{"formula": "monoclinic ZnSO4·4H2O", "sg": "P21/c, #14", "xc": "r2SCAN+rVV10", "nearest neighbours (H–O) [Å]": 0.97, "nearest neighbours (S–O) [Å]": 1.47, "nearest neighbours (Zn–O) [Å]": 2.05}
{"formula": "La2SiN3", "sg": "Cmce", "xc": "DFT (r2SCAN)", "nearest neighbours (Si–N) [Å]": 1.73, "nearest neighbours (La–N) [Å]": 2.56}
{"formula": "Eu3InP3", "sg": "Pnma", "xc": "r2SCAN+rVV10", "nearest neighbours (In–P) [Å]": 2.59, "nearest neighbours (Eu–P) [Å]": 2.92}
{"formula": "Pb5Ga2Cl12", "sg": "C2/m", "xc": "r2SCAN+rVV10", "nearest neighbours (Ga–Cl) [Å]": 2.69, "nearest neighbours (Pb–Cl) [Å]": 2.82}
{"formula": "monoclinic intermetallic Ca6In3Al", "sg": "P21/m, #11", "xc": "DFT (r2SCAN)", "nearest neighbours (Ca–Al) [Å]": 3.06, "nearest neighbours (Ca–In) [Å]": 3.22}
{"formula": "orthorhombic Sn4Sb3Te", "sg": "Cmmm, #65", "xc": "r2SCAN+rVV10", "nearest neighbours (Sn–Sb) [Å]": 3.02, "nearest neighbours (Sn–Te) [Å]": 3.12}
{"formula": "Ba2AuO3", "sg": "Cmcm", "xc": "DFT (r2SCAN)", "nearest neighbours (Au–O) [Å]": 2.00, "nearest neighbours (Ba–O) [Å]": 2.60}
{"formula": "orthorhombic MgNiFeO9P2", "sg": "Pnma, #62", "xc": "r2SCAN+U", "nearest neighbours (P–O) [Å]": 1.50, "nearest neighbours (Fe–O) [Å]": 1.88, "nearest neighbours (Ni–O) [Å]": 1.94, "nearest neighbours (Mg–O) [Å]": 2.07}